Simulation summary

compound & symmetry & case & functional & remark & isotropic HFCC for lanthanum-139 [MHz] & anisotropic ¹³⁹La hyperfine coupling constant b (A∥ = a + 2b) [MHz] \\
\hline
hexagonal La2O3 & P-3m1 & N on O's site next to a vacancy of O, charge 0, spin 1/2, on the O site with 6 La at a mean 2.73 Å and the O site with 4 La at a mean 2.39 Å, about Cs symmetry, nucleus: La with 7 O at 2.35 to 2.75 Å, 3.82 Å from the atom with the most spin, mean of 2 alike & r2SCAN on HSE06 geometries & the isotropic part lacks core polarization & 11.0 & 0.17 \\